LiSbHf₂O₆ (space group I4̄2m, tetragonal) / PBEsol / hole mass (harmonic mean over directions): 1.392 m_e
ordered Sn₀.₃₇₅Si₀.₁₂₅Ge₀.₅ (space group Cm, monoclinic), (001) biaxial strain, ε = -1% / PBE / longest distance from Sn to its first shell of neighbours: 2.797 Å / strain normal to the (001) plane: 0.726 %
RuCoNiGe6 (space group P3m1) / PBE / theoretical band gap: 0.0 eV
defect chalcopyrite ZnGa₂Se₄, under biaxial strain of +2% in the (001) plane, other dimensions fixed / PBEsol / lowest optical phonon at the zone centre (negative if imaginary): 76.76 cm⁻¹ / mean electronic relative permittivity: 7.853 / long-wavelength refractive index (mean over directions): 2.802
1T-SnSe₂ (space group P3̄m1, trigonal), +2.25% [112̄0] uniaxial strain, lateral dimensions fixed / GW (G₀W₀@PBE) / theoretical smallest direct gap: 1.076 eV [measured: unstrained SnSe2 (CdI2 type, P-3m1): smallest direct gap = 1.62 eV (single crystal, 300 K, forbidden direct transitions, optical absorption edge)]
ordered Ge₀.₁₂₅Si₀.₈₇₅ (space group P4̄m2, tetragonal), (001) biaxial strain, ε = -3% / Tersoff (force field) / energy relative to the unstrained cell: 16.75 meV/atom / mean in-plane stress, positive in tension: -4.456 GPa
Fe₂AsCl, free-standing 2D crystal / PBEsol / theoretical band gap: 0.0 eV
ScGaO₃ (space group Pnma, orthorhombic) / MACE-MPA-0 (machine-learned potential) / formation energy: -2.8 eV/atom
CuAsBr₄ (space group C2/m, monoclinic), at 1 GPa / MACE-MPA-0+D3(BJ) (machine-learned potential) / lowest optical phonon at the zone centre (negative if imaginary): -30.53 cm⁻¹
Sr₃MnAlO₆ (space group C2/c, monoclinic) / PBE+U / largest spin moment on one atom: 3.790 μB
LaPd₂Si₂ (space group I4/mmm, tetragonal), (001) biaxial strain, ε = +0.75% / CHGNet 0.3.0 (machine-learned potential) / energy relative to the unstrained cell: 0.677 meV/atom / mean in-plane stress, positive in tension: 0.721 GPa
ordered Sn₀.₁₂₅Ge₀.₈₇₅Se (space group Cm, monoclinic), under biaxial strain of +2.4% in the (001) plane, other dimensions fixed / rVV10 / theoretical band gap: 0.9 eV
NaLiSiH₆ (space group F4̄3m, cubic), uniaxially strained by +1% along [111] / HSE06@PBE / theoretical smallest direct gap: 2.892 eV
CoNi₄Pd₅ (space group P6̄m2, hexagonal), in the unit cell of CoNi₄Cu₅ / LDA (VWN) / magnetic moment: 0.6 μB/atom
Si₄C₃Ge (space group P4̄3m, cubic) / PBE (remark: without LO-TO splitting) / highest zone-center phonon: 638 cm-1
ordered Mg₀.₇₅Cd₀.₂₅S (space group P4̄3m, cubic) / GW (G₀W₀@PBEsol) / theoretical smallest direct gap: 4.055 eV